DFT results

| Compound | Case | Theory | Remark | log10 k_fwd (s⁻¹) at 200 °C | log10 k_fwd (s⁻¹) at 300 °C | log10 k_fwd (s⁻¹) at 400 °C | log10 of the reverse reaction rate per site in s⁻¹ at unit coverages and 300 °C |
|---|---|---|---|---|---|---|---|
| SiH* → H* + Si* on SiCl-precovered Rh(111) (7.0 SiCl/nm²) | 1.01 nm² surface supercell | harmonic transition-state theory on r2SCAN+rVV10//rev-vdW-DF2 | the same calculation in rev-vdW-DF2 missed its lab check on clean surfaces' barriers; the barrier may be too high, as the path starts above the reactants' lowest state; the layer rearranges into a higher form than its reference, and a lower one may exist; the slab's lower magnetic state isn't used | 2.9 | 4.7 | 6.0 | 4.4 |